{"compound": "amorphous In-Ga-Zn oxide (In:Ga:Zn = 1:4:1)", "system": "Ga atom (bonded to 5 O; 3.98 Å from the defect) at interstitial H (charge +1; as a hydroxyl; nearest metals Ga at 2.5 Å, In at 2.7 Å, Ga at 2.8 Å, In at 3.1 Å and Ga at 3.2 Å)", "method": "LAK on r²SCAN geometries", "remark": "such values missed their lab check; a learned potential made the glass", "⁷¹Ga quadrupole coupling C_Q (eQV_zz/h) [MHz]": -19.4}
{"compound": "polar o-ZrO2 co-doped on the cation sublattice with Al (6.25%) and Ta (6.25%)", "system": "zero stress, one Zr28Al2Ta2O64 SQS supercell, coherent switching path through the t-phase", "method": "r²SCAN+rVV10", "volume per cation at the transition state [Å^3]": 33.68, "computed energy gap (at the transition state) [eV]": 4.3}